Computed values

Y2HfZrO7 (space group Cm) by LAK → directional harmonic mean hole mass ⟨1/mh*⟩⁻¹ 1.805 m₀
CuGaI4 (space group I-4), +1.5% biaxial strain in the (001) plane by GLLB-SC → directional harmonic mean hole mass ⟨1/mh*⟩⁻¹ 0.699 m₀
ScTaO4 (space group P-4m2, tetragonal), P = 10 GPa by LDA → directional harmonic mean hole mass ⟨1/mh*⟩⁻¹ 1.097 m₀
cubic K2SiF6 (space group Fm-3m) by BLYP (remark: doubtful) → directional harmonic mean hole mass ⟨1/mh*⟩⁻¹ 5.234 m₀
PbTiO2S (space group P4/mmm, tetragonal) by GLLB-SC → directional harmonic mean hole mass ⟨1/mh*⟩⁻¹ 0.168 m₀
Sn2CO6 (space group C222) by LDA (remark: doubtful) → directional harmonic mean hole mass ⟨1/mh*⟩⁻¹ 5.075 m₀
InSbSe3 (space group R3m, rhombohedral), under biaxial strain of +1.5% in the (0001) plane by PBEsol+D3 → directional harmonic mean hole mass ⟨1/mh*⟩⁻¹ 0.266 m₀, strain energy 3.175 meV atom⁻¹, avg. in-plane stress (+ = tension) 1.319 GPa
HfZrGe2O8 (space group Pm, monoclinic) by GGA-PBE → directional harmonic mean hole mass ⟨1/mh*⟩⁻¹ 1.830 m₀